Compound; Symmetry; Functional; Computed least direct gap with spin-orbit coupling [eV]; expt.
MgSnF6; R-3; r2SCAN meta-GGA; 6.31; -
Tl2V8O21; No. 12; r2SCAN meta-GGA; 1.63; -
Ag2HgSnS4; No. 31; r2SCAN+rVV10; 0.34; band gap 1.32 eV (wurtzite-stannite)
BiAuO2; No. 11; r2SCAN+rVV10; 1.52; -
SnB2O3F2; No. 157; r2SCAN meta-GGA; 5.13; -
elpasolite Rb2NaBiF6; -; r2SCAN meta-GGA; 4.68; -
AgCuIn2Te2Se2; No. 5; r2SCAN+rVV10; 0.11; -
Cs2NaTlF6; Fm-3m; r2SCAN meta-GGA; 4.37; -
TlSbF6; R-3m; r2SCAN meta-GGA; 5.08; -
K3LuSb2; No. 72; r2SCAN+rVV10; 1.49; -
HgCd2Te3; No. 36; r2SCAN+rVV10; 0.41; -
Y4OsBr4; C2/c; r2SCAN+rVV10; 0.81; -
Rb6CaI8; R-3; r2SCAN+rVV10; 3.94; -
Ba2YAlTe5; No. 36; r2SCAN+rVV10; 1.20; -
Ba2HfSe4; No. 139; r2SCAN+rVV10; 0.80; -
La2ThS5; Pnma; r2SCAN meta-GGA; 1.75; -
La2Zn2SbAsO2; No. 99; r2SCAN meta-GGA; 0.29; -
YNbO2(TeO3)2; No. 64; r2SCAN meta-GGA; 3.03; -
BaHf(AsO4)2; No. 12; r2SCAN meta-GGA; 4.94; -
CdSbS2Br; C2/m; r2SCAN meta-GGA; 1.84; -
Ca3SnH2; Cmcm; r2SCAN meta-GGA; 0.36; -
CaBi2O4; No. 12; r2SCAN+rVV10; 2.38; -
TeSO5; No. 2; r2SCAN+rVV10; 3.82; -
6H-perovskite Ba3CaSb2O9; -; r2SCAN meta-GGA; 4.25; -